DFT results

TASK predicts that an O vacancy with added 2 F near the interface of amorphous HfO2 on amorphous In3GaZn2O8 (0.0 Å into the amorphous HfO2 from interface 2) (remark: one site in one model; one charge is only metastable; the glass itself may hold the carrier; the same calculation in HSE06 missed its lab check) has a trap energy E_T − E_V for the +2/0 transition, with respect to the a-In3GaZn2O8 valence band of -0.28 eV. r²SCAN gives near-interfacial V_O defect with one H atom added, a-Al2O3 on a-In3GaZn2O8 (1.3 Å deep in a-Al2O3, measured from interface 1) (remark: one site in one model; one charge is only metastable; the passivant doesn't stay bonded at the defect; includes a wider rearrangement of the stack; its depth differs with its charge; the same calculation in HSE06 missed its lab check) a trap energy E_T − E_V for the +3/+1 transition, with respect to the a-In3GaZn2O8 valence band of 2.00 eV.